Calculations on interstitial C diffusion in rhenium (P63/mmc, No. 194) (at the highest saddle for diffusion within the (001) plane, C next to 4 Re) with DFT-r2SCAN yield a shortest C-Re distance of 1.87 Å, a distance of C from the nearest ideal Re site of 1.39 Å and a length of C's hop of 1.36 Å.

With PBEsol ΔSCF on r²SCAN+rVV10 geometries, we obtain for a C atom (in a molecule with no bond to the surface; bonded to 3 H and C; one of 2 alike) of intact adsorbed acetylacetone (enol) on am-SiO2 with a surface OH concentration of 4.1 per nm² (coverage 0.69 per nm²) (remark: not checked against measurements; one small patch, and a learned potential made the glass; the surface is metastable, as it has a lower form) a core-level C 1s binding-energy shift (relative to C bonded to 3 H and C in gaseous Hacac, a mean over 2 such atoms) of -0.48 eV.

With HSE06 on r²SCAN+rVV10 geometries, we obtain for a bilayer of H-WSTe (S-W-Te from the bottom) on H-WSTe (Te-W-S from the bottom) in AbA CbC stacking (sites lettered from the bottom, anions in capitals) (remark: not checked against measurements) a valence band maximum relative to the vacuum above (at Γ) of -3.879 eV, a share of the valence band maximum on layer 1 from the bottom of 50 %, a share of the valence band maximum on layer 2 from the bottom of 50 %, a conduction band minimum relative to the vacuum above (at 0.56 of the way from Γ to K) of -2.937 eV, a share of the conduction band minimum on layer 1 from the bottom of 50 % and a share of the conduction band minimum on layer 2 from the bottom of 50 %.

Calculations on cleavage of fluorine from surface-bound PF2, with PF and F both staying adsorbed, on NiAl(100) terminated by aluminum with optB88-vdW//rev-vdW-DF2 (remark: not checked against measurements; an adsorbate has partly split) yield a reaction energy (each species adsorbed separately) of -1.00 eV.

Calculations on interstitial Cl in InAl3As4 (P-43m) (an ordered alloy, in the growth that favours it most, with chemical potentials relative to the elements of -1.96 eV for Cl) with r²SCAN with HSE06 band edges (remark: a lower state may be missing; not checked against measurements) yield a formation energy with Fermi level at valence band top (charge +1) of 2.37 eV, a formation energy with Fermi level at valence band top (charge 0) of 3.63 eV, a formation energy with Fermi level at valence band top (charge -1) of 4.28 eV and a formation energy with Fermi level in mid gap of 3.21 eV.

With B3LYP-D4/C-PCM, we obtain for the transition state in the aqueous cleavage of the Ge-H bond of GeH2(GeH3)-H (a cluster model of germanium) by acid hydrolysis with H3O⁺ (3 further explicit waters, etchant at 1 mol/L, direct path with no adduct; at this point: Ge-O forms, Ge-H breaks and 2 H transfers) a Ge-H distance (bond to the leaving group) of 1.795 Å, a magnitude of the imaginary frequency of 767 cm-1, a Ge-O distance (forming bond) of 2.326 Å and an angle between the forming bond and the bond to the leaving group of 174 degrees.

With rev-vdW-DF2, we obtain for the reaction Ir(C2H4)2(Cp)* → Ir(cyclo[CCHCHCHCH])(C2H4)2* + H* on Ir(111) precovered with 5.6 CO per nm² (1.61 nm² cell) (remark: this method missed its lab check on clean surfaces' barriers; any barrier to entering the layer is left out) an energy of the transition state relative to the gas-phase reactant of -0.56 eV.

With r²SCAN+rVV10, we obtain for CO adsorbed on GaAs(110), with one OH on each top Ga and one H on each top As (coverage 0.74 per nm², intact) (remark: the surface is metastable, as it has a lower form; at best metastable, as a reacted form is lower in r2SCAN+rVV10) a deformation energy of the surface of 0.01 eV, a deformation energy of the adsorbate of 0.00 eV, an interaction energy of the deformed adsorbate and surface of -0.20 eV, a nonlocal dispersion term of the adsorption energy of -0.07 eV, a zero-point energy change on adsorption of 0.02 eV and a highest harmonic wavenumber of the adsorbate of 2204 cm-1.

Calculations on Be on the In site in c-indium sesquioxide (charge +1, spin 1, on the In site with 6 O at a mean 2.19 Å, about C1 symmetry, nucleus: In with 6 O at 2.14 to 2.32 Å, 2.14 Å from the atom with the most spin) with DFT-HSE06 (remark: a lower, rearranged state exists) yield a net spin on the atom (in its Voronoi cell) of -0.009 electrons, a net s spin on the atom (in its PAW sphere) of -0.005 electrons, a net p spin on the atom (in its PAW sphere) of -0.008 electrons and a net d spin on the atom (in its PAW sphere) of -0.001 electrons.

With RPBE//rev-vdW-DF2, we obtain for the elementary step SiH2I2* → SiH2I* + I* on CoSi(100) (Co/Si termination, Cl precoverage 8.5 nm⁻²) (1.17 nm² cell) (remark: the saddle has no imaginary mode on a rigid slab; the surface itself rearranges; the layer rearranges into a higher form than its reference, and a lower one may exist; the barrier may be too low, as DFT didn't follow the whole path) an energy of the transition state relative to the gas-phase reactant of 4.02 eV.

Calculations on gaseous Hf(CH3O)3(CH3S) with ωB97X-D3(BJ) yield a dipole moment of 2.92 D.

Calculations on La on the Ca site in calcium difluoride (Fm-3m, No. 225) (net spin 1 μB at charge 0 and 0 μB at charge -1, in a metastable form at charge -1) with DD-r²SCAN + one-dimensional multiphonon theory with HSE06 coupling (remark: a lower electronic state was found; such values missed their lab check badly, and real capture can be far faster) yield a direct multiphonon capture cross-section at 300 K (electron capture at charge 0) of 4.4e-15 cm².

With r²SCAN+rVV10, we obtain for Ir on the Mg site in magnesium zinc selenide MgZnSe2 (P-4m2, No. 115) (an ordered alloy) (remark: the spin is unsure) a unpaired electrons (charge +2) of 1, a unpaired electrons (charge +1) of 2, a unpaired electrons (charge 0) of 3, a unpaired electrons (charge -1) of 2, a local moment on the Ir atom (charge +2, in its PAW sphere) of 0.56 μB and a local moment on the Ir atom (charge +1, in its PAW sphere) of 1.15 μB.

With r²SCAN+rVV10, we obtain for the band of the Ge-H stretch of GeH bonded to three Ge (one mode per cell) at the reacting site after the step GeH4(g) → GeH3* + H* (at the two atoms of one dimer (bare Ge and bare Ge)) on Ge(001)-2×1 surface without adsorbates (2.6 nm² cell) (remark: the product may have lower forms) a harmonic wavenumber of 2045 cm-1, an anharmonic wavenumber (Morse estimate) of 1963 cm-1 and a harmonic wavenumber with D in place of H of 1456 cm-1.

Calculations on the reaction Me-amd* → CH3NC(CH3)NCH2* + H* on Al/Cu-terminated η2-CuAl(001) (axes b < c < a) (Me-amd: N,N'-dimethylacetamidinate) with optB88-vdW//rev-vdW-DF2 (remark: the same calculation in rev-vdW-DF2 missed its lab check) yield an activation barrier from the adsorbed reactant of 1.75 eV.

Calculations on a Zn atom (bonded to 5 O at 1.96 to 2.19 Å) in amorphous In-Ga-Zn oxide (In:Ga:Zn = 2:1:3) (defect-free, quenched sample 5) with LAK on r²SCAN geometries (remark: such values missed their lab check; a learned potential made the glass) yield a quadrupole coupling C_Q of ⁶⁷Zn of 7.4 MHz.

Calculations on the aqueous equilibrium [TiO(OH)4]²⁻ + C4H6O5 ⇌ [Ti(C4H3O5)(OH)3]²⁻ + 2 H2O (ligand, in any protonation state: L-malate) with ωB97M-V/SMD//B3LYP-D4 with no outer waters (remark: not checked against measurements, and ωB97M-V/SMD's mean absolute error on binding constants is 9.3 log units) yield a log10 of the equilibrium constant at 25 °C of 24.9 and a standard Gibbs energy of reaction at 25 °C of -142.2 kJ/mol.

With r²SCAN ΔSCF on r²SCAN+rVV10 geometries, we obtain for a surface O atom (bonded to Ga, and to Ta of the adsorbate; accepting an H bond from O; 0.4 Å below the adsorbate-free surface's top heavy atom) beside the adsorbed product of the step O-H* + Ta(NMe2)5 → O-Ta(NMe2)4* + HNMe2 on hydroxylated (010) face of beta-Ga2O3 bearing 5.8 terminal and 5.8 bridging OH groups per square nanometer (coverage 0.73 per nm²) (remark: its lab check passed, but had no case like this; the product may have lower forms) a core-level O 1s binding energy (from the vacuum level of the adsorbate-free surface, calibrated to one measured line) of 534.73 eV, a core-level O 1s binding-energy shift (relative to the substrate's own line) of -1.01 eV, an initial-state part of the O 1s shift (relative to the substrate's own line) of -0.75 eV and a final-state (screening) part of the O 1s shift (relative to the substrate's own line) of -0.26 eV.

With DFT-PBEsol, we obtain for the band of the antisymmetric N-C stretch of CH3 bonded to N (2 modes per cell) at the reacting site before the step N-Hf(NH2)(NMe2)2* + NH3 → N-Hf(NH2)2(NMe2)* + HNMe2 (earlier: Hf(NMe2)4 binds at N-H and loses NMe2 as HNMe2, then NH3 replaces the grafted group's NMe2 with NH2, releasing HNMe2) on β-Si3N4(0001) with 6.0 NH2 and 6.0 NH per nm² (1.5 nm² cell) (remark: not checked against measurements; rough, from few k-points) an infrared intensity (per cell, summed over both in-plane directions) of 90 km/mol.

With HISS, we obtain for Sn on Si's site next to interstitial Ni in diamond cubic Si (Fd-3m) (net spin 1 μB at charge +1 and 0 μB at charge 0) (remark: the pair isn't bound at some charges; such values missed their lab check) a vertical emission energy if radiative (electron capture at charge +1) of 0.91 eV, a vertical photoionization energy (electron release from charge 0) of 1.13 eV, a vertical emission energy if radiative (hole capture at charge 0) of 0.29 eV and a vertical photoionization energy (hole release from charge +1) of 0.52 eV.

Calculations on an O vacancy holding one H (charge 0; as H on metal; the missing O was bonded to 1 In, 1 Ga and 1 Zn; nearest metals Ga at 1.9 Å, Zn at 1.9 Å, In at 2.5 Å, Ga at 2.6 Å and In at 2.9 Å) in amorphous form of InGaZnO4 with LAK on r²SCAN geometries (remark: not checked against measurements; a learned potential made the glass; it may ionize in a larger cell; this form is never the stable one in HSE06) yield a standard deviation of the whole ESR pattern from In, Ga and H hyperfine splittings of 86.0 mT, a standard deviation of the whole ESR pattern from In, Ga and H hyperfine splittings (without the nucleus that adds most) of 17.9 mT and a participation ratio of the spin (as a share of a cell of about 170 atoms) of 0.036.

With rev-vdW-DF2//r²SCAN+rVV10, we obtain for the etch step *Al + *OH + HCl(g) + H2O(g) → *Al-Cl + H2O(g) + H2O(g) (HCl turning OH into H2O, with H2O as the proton's relay) on hydroxylated (0001) surface of α-Al2O3, with terminal and bridging OH at 5.1 and 5.1 nm⁻² respectively (1.37 nm² cell) (remark: not checked against measurements; a higher saddle may lie on the way; the saddle covers only a later part of the step; the saddle covers only part of the step) a reverse barrier (from the adsorbed products) of 0.23 eV.

With HSE06-D3(BJ)//r²SCAN+rVV10, we obtain for the ligand transfer F* + SiHCl(CH3)2 → Cl* + SiHF(CH3)2, which hands Cl to a top Ga atom (originally bonded to 5 F) on GaF3(01-12) slab at its fivefold-coordinated site (2.01 nm² cell) (remark: not checked against measurements; the ligand ends on another atom) a reaction energy (from the most strongly bound state found to the separated products) of 1.30 eV.

With PBEsol on HSE06 geometries, we obtain for a C self-interstitial paired with substitutional B in cubic diamond (carbon) (charge 0, spin 1/2, about Cs symmetry, nucleus: C with 4 C at 1.49 to 1.56 Å, 2.13 Å from the atom with the most spin, mean of 2 alike) an isotropic ¹³C hyperfine coupling a of 44.7 MHz, an axial ¹³C hyperfine coupling b (A∥ = a + 2b) of 4.04 MHz and a net spin on the atom (in its Voronoi cell) of 0.036 electrons.

With r²SCAN+rVV10, we obtain for a free-standing (0001) film of 8 cation layers cut from hexagonal (P-3m1) La2O3 (indexed on a 3.9 × 3.9 × 6.1 Å cell, bare) (remark: this method missed its lab check) a change from the bulk in the spacing between cation layers 1 and 2 (counted from the surface, mean of both faces) of 0.2 %, a change from the bulk in the spacing between cation layers 2 and 3 (counted from the surface, mean of both faces) of 0.1 %, a change from the bulk in the spacing between cation layers 3 and 4 (counted from the surface, mean of both faces) of 0.1 % and a change from the bulk in the spacing between cation layers 4 and 5 (counted from the surface, mean of both faces) of 0.0 %.

Calculations on the aqueous cleavage of the Al-P bond of Al(OH)2(H2O)-PH2 (a cluster model of AlP) by acid hydrolysis with H3O⁺ (3 further explicit waters, etchant at 1 mol/L, hydrolysis) with PBE0-D3(BJ)/SMD//B3LYP-D4 (remark: this method missed its lab check; the change with temperature is unreliable; the metal has fewer neighbors than in many solids, so may react far more easily than its film; the metal may hold too few waters; ωB97M-V's barriers on metals are below measured ones) yield a log10 of the Eyring rate per bond in s⁻¹ (80 °C, 1 mol/L of etchant) of 8.2 and a log10 of the Eyring rate per bond in s⁻¹ (160 °C, 1 mol/L of etchant) of 7.8.

Calculations on the reaction RuCl2(CO)3* → RuCl2(CO)2* + CO* on Ru/Si-terminated CsCl-type RuSi(110) precovered with 3.1 N(CH3)2 per nm² (0.97 nm² cell) with rev-vdW-DF2 (remark: the surface itself rearranges; the layer rearranges into a higher form than its reference, and a lower one may exist; further bonds break past the saddle) yield a Ru-C distance in the transition state (breaking bond) of 2.85 Å, a net Bader charge on the adsorbate in the transition state of -1.31 e and a zero-point correction to the forward barrier of 0.00 eV.

With PBE0-D3(BJ)//ωB97X-D3(BJ), we obtain for the reactant complex of the gas-phase protolysis MoO2I2 + CH3CH(CH3)OH → MoO2(CH3CH(CH3)O)I + HI (singlet) (remark: not checked against measurements) an enthalpy at 298 K relative to the separated reactants of -45.3 kJ/mol.

With DFT-r2SCAN, we obtain for a Zn interstitial in indium aluminum phosphide InAlP2 (P-4m2, No. 115) (remark: a lower state may be missing; the spin is unsure) a unpaired electrons (charge +2) of 0.0, a unpaired electrons (charge +1) of 1, a unpaired electrons (charge 0) of 0.0 and a local moment on the Zn atom (charge +1, in its PAW sphere) of 0.15 μB.

Calculations on a Si dangling bond with three N back-bonds plus an added H atom near the interface between Si3N4 and the polar faces of Al0.25Ga0.75N (1.0 Å into the amorphous Si3N4 from interface 2, the N face, (000-1), of Al0.25Ga0.75N against Si3N4) with DFT-r2SCAN (remark: one site in one model; this method missed its lab check) yield a Si-H bond length (charge state 0) of 1.477 Å, a harmonic Si-H stretch wavenumber (charge state 0) of 2228 cm-1, an anharmonic Si-H stretch wavenumber (charge state 0) of 2158 cm-1, a harmonic Si-D stretch wavenumber (charge state 0) of 1603 cm-1 and an anharmonic Si-D stretch wavenumber (charge state 0) of 1566 cm-1.

With DFT-r2SCAN, we obtain for a H interstitial paired with Cl on the Se site in zincblende zinc(II) selenide (charge 0, C2v symmetry, local vibrational mode: the 4th highest of 4) (remark: may lie within the host's longitudinal optical band) a harmonic wavenumber of 253 cm-1.

Calculations on N on C's site next to interstitial H in 3C-SiC (F-43m) (3C polytype, charge 0, C2v symmetry, atom: the defect's H, with 4 Si as neighbours) with DFT-r2SCAN yield a single-atom (Einstein) wavenumber (stiffest axis, with all other atoms held) of 1623 cm-1, a single-atom (Einstein) wavenumber (middle axis, with all other atoms held) of 1420 cm-1 and a single-atom (Einstein) wavenumber (softest axis, with all other atoms held) of 1332 cm-1.